Calculated properties

amorphous SiO2 with one OH group per six Si atoms (Si36O75H6 model), reaction Si-OH + CH3OH → Si-OCH3 + H2O of one molecule with one Si-OH bond, single typical site, bond length 1.61 Å, target Si coordination: 4 O, leaving O coordination: 1 H and 1 Si, angle to the bond at O: 122° / r2SCAN on r2SCAN+rVV10 geometries (remark: not checked against measurements; the glass is a bond-switching model) / encounter complex energy relative to the infinitely separated molecule and glass: 0.20 eV
hydrogenated amorphous silicon, with 10% H (modelled as H12Si108), reaction Si-Si + CH3OH → Si-OCH3 + H-Si of one molecule with one Si-Si bond, at one 2.47 Å bond picked for a low transition state, with the attacked Si bonded to 4 Si, and the leaving Si to 4 Si at angles of 102°, 104° and 135° to the bond / r2SCAN on r2SCAN+rVV10 geometries (remark: not checked against measurements; a learned potential made the glass; other bonds change too; some cells of the glass have a lower form) / encounter complex energy relative to the infinitely separated molecule and glass: -0.05 eV
low-density SiO2 glass, reaction Si-O + H2 → Si-H + H-O of one molecule with one Si-O bond, single 1.63 Å bond picked for low TS energy, attacked Si 4-fold coordinated by O, leaving O 2-fold coordinated by Si, bond angle at that O 125° / r2SCAN on r2SCAN+rVV10 geometries (remark: not checked against measurements; the glass is a bond-switching model) / encounter complex energy relative to the infinitely separated molecule and glass: -0.03 eV
amorphous phase of ZrSiO4, reaction Si-O + NH3 → Si-NH2 + H-O of one molecule with one Si-O bond, local geometry of one site picked for a low-energy final state: 1.68 Å bond from the attacked Si (4 O ligands) to the leaving O (bound to 1 Si and 2 Zr, angles to the bond 101° and 129°) / rev-vdW-DF2 on r2SCAN+rVV10 geometries (remark: not checked against measurements; a learned potential made the glass; other bonds change too; the search is unsure in glasses with a metal) / encounter complex energy relative to the infinitely separated molecule and glass: -1.06 eV